First-principles data

1. Ca5Pd2 in C2/c, V_Ca^0, site 8f at 0.22 0.08 0.32, Ca-rich: r²SCAN unrelaxed defect formation energy 1.82 eV, ΔM_net 0.0 μ_B
2. ordered AgGaSe0.5S1.5 in C2, V_Se^0, Se-rich: r²SCAN unrelaxed defect formation energy 3.64 eV, ΔM_net 0.0 μ_B
3. SrSn3Sb4 in Pnma, V_Sn^0, site 4c at 0.46 0.25 0.85, Sn-rich: r2SCAN+rVV10 (remark: ends as Sb on Sn's site beside a vacancy of Sb) unrelaxed defect formation energy 3.25 eV
4. TbCd2 in P6/mmm, neutral Cd vacancy, Cd-rich: r²SCAN unrelaxed defect formation energy 1.74 eV, change in the non-4f part of the net moment -0.6 μ_B
5. Nb4Fe2N in Fd-3m, V_N^0, N-rich: r²SCAN unrelaxed defect formation energy 4.45 eV, ΔM_net 0.0 μ_B
6. Ba6Te5 in C2/m, V_Ba^0, site 8j at 0.25 0.17 0.25, Ba-rich: r2SCAN+rVV10 unrelaxed defect formation energy 2.35 eV, ΔM_net 0.3 μ_B
7. Ca5Si2N6 in C2/m, neutral N vacancy, site 4i at 0.36 0 0.07, N-rich: r²SCAN unrelaxed defect formation energy 4.41 eV, ΔM_net 1 μ_B
8. Nb5Si3B in P6_3/mcm, V_B^0, B-rich: r²SCAN unrelaxed defect formation energy 0.89 eV, ΔM_net 0.0 μ_B
9. rutile ZnF2 in P42/mnm, neutral F vacancy, F-rich: r²SCAN unrelaxed defect formation energy 5.81 eV, ΔM_net 1 μ_B
10. In6S7 in P2_1/m, V_S^0, site 2e at 0.75 0.25 0.32, S-rich: r²SCAN unrelaxed defect formation energy 2.97 eV, ΔM_net 0.0 μ_B
11. CdAlAsSe in R3m, V_As^0, As-rich: r2SCAN+rVV10 unrelaxed defect formation energy 4.86 eV, ΔM_net 1 μ_B
12. Mn7C3 in Pnma, neutral C vacancy, site 8d at 0.05 0.03 0.86, C-rich: r²SCAN unrelaxed defect formation energy 0.65 eV, ΔM_net 0.3 μ_B
13. LaPt2Si2 in P4/nmm, V_Pt^0, site 2a at 0.75 0.25 0, Pt-rich: r²SCAN unrelaxed defect formation energy 2.15 eV, ΔM_net 0.0 μ_B
14. Cd5ZnO6 in C2/m, V_Zn^0, Zn-rich: r²SCAN unrelaxed defect formation energy 6.46 eV, ΔM_net 0.0 μ_B
15. CaMg3SiN4 in I4_1/a, V_Ca^0, Ca-rich: r²SCAN unrelaxed defect formation energy 6.71 eV, ΔM_net 2 μ_B
16. BaGe4O9 in P321, V_O^0, site 3f at 0.52 0 0.5, O-rich: r²SCAN unrelaxed defect formation energy 4.61 eV, ΔM_net 0.0 μ_B
17. SrTa2O6 in Pnma, V_Ta^0, Ta-rich: r²SCAN unrelaxed defect formation energy 20.07 eV, ΔM_net 1 μ_B
18. VSe in P6_3/mmc, v_Se^0, Se-rich: r²SCAN unrelaxed defect formation energy 4.46 eV, ΔM_net 0.0 μ_B
19. Li3TaO4 in P2/c, neutral Li vacancy, site 2e at 0 0.11 0.25, Li-rich: r²SCAN unrelaxed defect formation energy 5.69 eV
20. Sr2Pd4CuSb3 in P-4m2, V_Sr^0, Sr-rich: r²SCAN unrelaxed defect formation energy 3.91 eV, ΔM_net 0.0 μ_B
21. Zr2Zn in I4/mmm, neutral Zn vacancy, Zn-rich: r²SCAN unrelaxed defect formation energy 1.59 eV, ΔM_net 0.0 μ_B
22. Hf2InC MAX phase, V_C^0, C-rich: r²SCAN unrelaxed defect formation energy 3.98 eV
23. Sm3Si2O6Cl5 in C2/m, V_Cl^0, site 8j at 0.11 0.21 0.42, Cl-rich: r²SCAN unrelaxed defect formation energy 4.79 eV, change in the non-4f part of the net moment 1 μ_B
24. Pr2Pd2In in P4/mbm, V_Pd^0, Pd-rich: r²SCAN unrelaxed defect formation energy 1.52 eV, change in the non-4f part of the net moment 0.0 μ_B
25. ordered In0.5Ga0.5N in Pmc2_1, V_In^0, In-rich: r²SCAN unrelaxed defect formation energy 6.58 eV, ΔM_net 3 μ_B
26. In2TiO5 in Pnma, V_O^0, site 4c at 0.35 0.25 0.5, O-rich: r²SCAN unrelaxed defect formation energy 5.00 eV, ΔM_net 0.0 μ_B
27. Ta2O5 in Pbam, V_O^0, site 2a at 0 0 0, O-rich: r²SCAN (remark: Another defect let the crystal relax to a form that is 4 meV per atom lower, so the crystal is unstable at 0 K, and these numbers are for the undistorted form) unrelaxed defect formation energy 6.96 eV, ΔM_net 0.0 μ_B
28. ordered W0.25Mo0.75 in Fm-3m, V_Mo^0, site 4b at 0.5 0.5 0.5, Mo-rich: r²SCAN unrelaxed defect formation energy 3.21 eV, ΔM_net 0.0 μ_B
29. CaCTeO5 in Pbca, V_Ca^0, Ca-rich: r²SCAN unrelaxed defect formation energy 12.01 eV, ΔM_net 2 μ_B
30. NiAs-type AuSn, V_Sn^0, Sn-rich: r²SCAN unrelaxed defect formation energy 1.13 eV
31. triclinic CaSi2O5, V_O^0, site 2i at 0.07 0.2 0.39, O-rich: r²SCAN unrelaxed defect formation energy 6.22 eV, ΔM_net 0.0 μ_B
32. Ba2NiSi3 in P-62m, neutral Ba vacancy, site 3f at 0.29 0 0, Ba-rich: r²SCAN unrelaxed defect formation energy 2.66 eV, ΔM_net 0.0 μ_B